Calculated properties

Compound, Symmetry, Method, Result
SiGe15, P3m1, PBEsol, formation energy per atom 0.01 eV per atom
ordered Mg₀.₅Cd₀.₅PbO₂, "P4mm, no. 99", LDA, volume 16.1 Å^3/atom